{"formula": "Si (silicon)", "sg": "No. 227", "case": "(111) biaxial tension, equal in-plane strains, zero out-of-plane normal stress", "xc": "RPBE", "mean in-plane Cauchy stress at a biaxial strain of 12% [GPa]": 14.6, "mean in-plane Cauchy stress at a biaxial strain of 14% [GPa]": 15.4, "mean in-plane Cauchy stress at a biaxial strain of 16% [GPa]": 15.9, "mean in-plane Cauchy stress at a biaxial strain of 18% [GPa]": 16.0, "mean in-plane Cauchy stress at a biaxial strain of 20% [GPa]": 16.0, "mean in-plane Cauchy stress at a biaxial strain of 22% [GPa]": 15.8}
{"formula": "wurtzite aluminum nitride", "sg": "No. 186", "case": "interstitial N (N_i), charge -1, atom: N with 1 N at 1.51 Å and 4 Al at 1.75 to 2.03 Å, part of the defect", "xc": "PBEsol ΔSCF on r²SCAN geometries", "remark": "such values missed their lab check", "ΔEB(N 1s) relative to the perfect crystal [eV]": -0.39}
{"formula": "Sb single atom + V_Te(top) in free-standing 1H-MoTe2 monolayer", "xc": "RPBE on r²SCAN+rVV10 geometries", "remark": "the same calculation in r2SCAN+rVV10 missed its lab check", "maximum binding energy over all sites, relative to the free atom (positive = bound) [eV]": 3.12, "transition-state energy for penetration relative to the free atom [eV]": 2.09, "lowest-energy-site energy with respect to an adatom on the pristine monolayer [eV]": -3.14, "energy relative to an adatom on the pristine sheet at the transition state for passing through [eV]": 2.07}
{"formula": "clean TiN(100) surface", "case": "C atom (bonded to H and 2 C, and to Ti of the surface; one of 2 alike) of intact adsorbed thiophene, adsorbate coverage of 0.86 per nm²", "xc": "PBEsol ΔSCF on r²SCAN+rVV10 geometries", "remark": "not checked against measurements", "core-level C 1s binding-energy shift (relative to C bonded to H and 2 C in gaseous thiophene, after adding the adsorbate-free surface's work function) [eV]": -3.03}
{"formula": "amorphous SiO2 surface bearing 4.1 OH groups per nm²", "case": "tricarbonyl(trimethylenemethane)ruthenium adsorbed on a full inhibitor layer of CF3COOH (bound by CF3COOH + OH* → C2O2F3* + H2O; 3.4 per nm²), less one molecule per cell,, 1.45 nm² periodic slab model", "xc": "rev-vdW-DF2//r²SCAN+rVV10", "remark": "not checked against measurements; one patch of a glass that a learned potential made; the slab has a lower form", "adsorption energy for molecular (undissociated) adsorption, negative if favourable [eV]": -0.53}
{"formula": "wurtzite GaN", "sg": "P63mc", "case": "Sb on Ga's site, charge +1, spin 1/2, about C3v symmetry, nucleus: Ga with 4 N at 1.93 to 1.96 Å, 1.96 Å from the atom with the most spin, mean of 3 alike", "xc": "DD-PBE0 on HSE06 geometries", "⁶⁹Ga nuclear quadrupole coupling eQV_zz/h [MHz]": 11.1, "∫(ρ↑ − ρ↓) dV over the atom's Voronoi cell [electrons]": 0.002}
{"formula": "an N dangling bond (backed by two Si) near the interface of Si3N4 on the polar faces of GaN", "case": "2.7 Å into the amorphous Si3N4 from interface 1, the Ga face, (0001), of GaN against Si3N4, total charge 0, reaction: N-H + H′2 → N-H′ + HH′", "xc": "r²SCAN", "remark": "one path at one site in one model; the bonds that change differ from those named; more than one step, with one saddle converged; not checked against measurements", "ETS − EIS [eV]": 0.21, "backward barrier [eV]": 1.29}
{"formula": "amorphous InGaZnO4 (cooled at 270 K/ps)", "case": "O atom (bonded to 2 In and 2 Zn; 3.35 Å from the defect) at an O vacancy (charge +2; the missing O was bonded to 1 Ga and 2 Zn; nearest metals Zn at 2.2 Å, Zn at 2.4 Å, Ga at 2.5 Å, Ga at 2.7 Å and Ga at 2.7 Å)", "xc": "r²SCAN", "remark": "not checked against measurements; a learned potential made the glass; includes a lasting rearrangement of the glass; without the cell's charged background, about 0.2 eV higher per unit of positive charge; with the core hole its sign may differ", "O 1s binding energy shift without final-state effects, relative to the O average in the defect-free film [eV]": -0.03, "O 1s binding energy shift in the initial-state approximation, relative to the same atom without the defect [eV]": 0.26}